First-principles data

With HSE06, we obtain for Y on Sn's site in Zn2SnO4 (P4122) a d_min(Y–O), q = +1 of 2.16 Å, a displacement of Y from the lattice site in charge state +1 of 0.26 Å, a d_min(Y–O), q = -1 of 2.16 Å and a displacement of Y from the lattice site in charge state -1 of 0.10 Å.